Task: estimate the r²SCAN+rVV10 shifted to the HSE06 gap result for CsCuMnSe2 in Cmme.
Answer: refractive index at 589 nm (along a) 2.51, refractive index at 589 nm (along b) 2.33 and refractive index at 589 nm (along c) 2.45

Q: What does r²SCAN shifted to the HSE06 gap give for CuBa2F6 in C2/m, #12?
A: The refractive index at 589 nm (along b) is 1.55, the refractive index at 589 nm (at 23° from c) is 1.55 and the refractive index at 589 nm (at 23° from a) is 1.58.

Task: estimate the r²SCAN shifted to the HSE06 gap with spin–orbit coupling result for BeIrKH6 in P312, #149.
Answer: refractive index at 589 nm (across c) 2.05 and refractive index at 589 nm (along c) 1.86

Task: estimate the r²SCAN shifted to the HSE06 gap result for zinc(II) oxalate (ZnC2O4) in P21/c, #14.
Answer: refractive index at 589 nm (nearly perpendicular to the ab plane) 1.63, refractive index at 589 nm (along b) 1.65 and refractive index at 589 nm (at 5° from a) 1.92

Q: What does r²SCAN+U shifted to the HSE06 gap give for Fe2Co2CaBaO7 in P1, #1?
A: The refractive index at 589 nm (at 10° from b) is 2.06, the refractive index at 589 nm (at 46° from c) is 2.08 and the refractive index at 589 nm (at 45° from c) is 2.10.

Task: estimate the r²SCAN shifted to the HSE06 gap result for Sr2Zr7O16 in R-3.
Answer: refractive index at 589 nm (across c) 2.06 and refractive index at 589 nm (along c) 2.11

Task: estimate the r²SCAN+rVV10 shifted to the HSE06 gap result for LiK2AsS4 in Fddd, #70.
Answer: refractive index at 589 nm (along a) 2.03, refractive index at 589 nm (along b) 2.07 and refractive index at 589 nm (along c) 2.02

Q: What does r²SCAN shifted to the HSE06 gap give for Fe2RbS3 in Cmcm, #63?
A: The refractive index at 589 nm (along a) is 2.86, the refractive index at 589 nm (along b) is 2.31 and the refractive index at 589 nm (along c) is 2.94.

Task: estimate the r²SCAN+rVV10 shifted to the HSE06 gap result for C9H17B10NO in P-1, #2.
Answer: refractive index at 589 nm (at 49° from a) 1.68, refractive index at 589 nm (at 22° from c) 1.84 and refractive index at 589 nm (at 34° from b) 1.92

Task: estimate the r²SCAN shifted to the HSE06 gap result for La4CaSi3O13 in P63, #173.
Answer: refractive index at 589 nm (across c) 1.85 and refractive index at 589 nm (along c) 1.84
When La4CaSi3O13 (P63/m) is measured, the refractive index is 1.857 (single crystal, in the basal plane, Nd-doped laser crystal) and the refractive index is 1.823 (single crystal, along c, Nd-doped laser crystal).

Q: What does r²SCAN shifted to the HSE06 gap give for Fr2TeO2F4 in C2/m, #12?
A: The refractive index at 589 nm (at 28° from c) is 1.59, the refractive index at 589 nm (along b) is 1.61 and the refractive index at 589 nm (at 31° from a) is 1.69.

Task: estimate the r²SCAN shifted to the HSE06 gap result for GaPtF6 in P-1, #2.
Answer: refractive index at 589 nm (at 50° from a) 1.69, refractive index at 589 nm (at 36° from b) 1.71 and refractive index at 589 nm (at 55° from c) 1.74

Task: estimate the r²SCAN shifted to the HSE06 gap result for OsLi3O4 in P2/c, #13.
Answer: refractive index at 589 nm (nearly perpendicular to the bc plane) 2.21, refractive index at 589 nm (along b) 2.36 and refractive index at 589 nm (at 6° from c) 2.44

Task: estimate the r²SCAN+rVV10 shifted to the HSE06 gap result for BaB2Se4 in Cc, #9.
Answer: refractive index at 589 nm (at 55° from a) 2.40, refractive index at 589 nm (along b) 2.54 and refractive index at 589 nm (at 32° from c) 2.54

Q: What does r²SCAN+rVV10 shifted to the HSE06 gap give for Cs2PaI2Br4 in C2/m?
A: The refractive index at 589 nm (at 24° from c) is 1.81, the refractive index at 589 nm (along b) is 1.82 and the refractive index at 589 nm (at 23° from a) is 1.86.

Q: What does r²SCAN+rVV10 shifted to the HSE06 gap give for C6H5IO in P212121?
A: The refractive index at 589 nm (along a) is 1.80, the refractive index at 589 nm (along b) is 1.91 and the refractive index at 589 nm (along c) is 1.96.